{"formula": "C12H14FeN4O6", "sg": "P-1", "xc": "r2SCAN+rVV10", "electron mass (at 24° from [1−1−1]) [m_e]": 0.87, "electron mass (at 15° from [101]) [m_e]": 1.9, "electron mass (at 12° from the normal to the ac plane) [m_e]": 4.4}
{"formula": "Pd5Sn", "sg": "C2/m, monoclinic", "xc": "r2SCAN meta-GGA", "absorption of a small sphere in water (400 to 700 nm) [μm²/μm³]": 19, "absorption of a small sphere in water (700 to 1350 nm) [μm²/μm³]": 4.2}
{"formula": "CaAl2O4", "sg": "P21/c, monoclinic", "xc": "r2SCAN meta-GGA", "bulk over shear modulus": 1.85, "longitudinal sound speed [km/s]": 7.19, "transverse sound speed [km/s]": 4.03, "mean sound speed [km/s]": 4.48, "Debye temperature [K]": 575, "minimum lattice thermal conductivity [W/(m K)]": 1.6}
{"formula": "CuSO4", "sg": "Pnma", "xc": "r2SCAN meta-GGA", "bulk modulus [GPa]": 70}
{"formula": "BaSr7MnTi7O24", "sg": "R3m, rhombohedral", "xc": "r2SCAN+U", "bulk modulus [GPa]": 174}
{"formula": "ZrPt9In2", "sg": "P4/mmm", "xc": "r2SCAN meta-GGA", "quadrupole coupling size (In) [MHz]": 13.5, "highest NQR line (In) [MHz]": 2.24}
{"formula": "Rb2Li5B7O14", "sg": "Ama2, orthorhombic", "xc": "HSE06 hybrid DFT", "computed least direct gap [eV]": 6.40, "computed band gap with spin-orbit coupling [eV]": 6.14}
{"formula": "BaPdAg2", "sg": "Cmcm", "xc": "r2SCAN meta-GGA", "reflectance (450 nm) [%]": 42, "reflectance (550 nm) [%]": 45, "reflectance (633 nm) [%]": 50, "reflectance (650 nm) [%]": 51}
{"formula": "NiPd5Au6", "sg": "Immm, orthorhombic", "xc": "r2SCAN meta-GGA", "nearest neighbours (Pd–Au) [Å]": 2.76, "nearest neighbours (Ni–Au) [Å]": 2.79}
{"formula": "Sr3Ti2VO9", "sg": "C2/m", "xc": "r2SCAN+U", "mean electron mass [electron masses]": 0.85}
{"formula": "ScS", "sg": "P63/mmc, hexagonal", "xc": "r2SCAN meta-GGA", "permittivity at 633 nm (ε1)": -4.7, "permittivity at 633 nm (ε2)": 6.7}
{"formula": "CaLaMo2O8", "sg": "I-4, tetragonal", "xc": "r2SCAN+U", "elastic constant (C16) [GPa]": 28.4}